{"formula": "Ti(OMe)4 adsorbed on Si(100)-(2×1), with one Cl on each dimer atom", "case": "coverage 0.85 per nm², reacted: TiC4H12O4Cl (with Cl from the surface, on Si)", "xc": "ωB97M-V//r²SCAN+rVV10", "remark": "not checked against measurements; counts from the monomer, though the vapour can be largely dimers; other products may be lower", "reactive adsorption energy from the gas (negative if exothermic) [eV]": -1.04}
{"formula": "NH on hydroxylated α-cristobalite SiO2(101) with 4.9 Q3 silanols per nm²", "case": "coverage 0.61 per nm², reacted: NH2 (with H from the surface, on O)", "xc": "r²SCAN+rVV10", "remark": "this method missed its lab check; other products may be lower", "reactive adsorption energy from the gas (negative if exothermic) [eV]": -1.95}